Simulation summary

Mn₂Sb₃O₅I₃ (P-1)
functional: r2SCAN+U+rVV10
stiffness coefficient c45: 1.9 GPa
stiffness coefficient c46: 0.5 GPa
stiffness coefficient c56: -0.7 GPa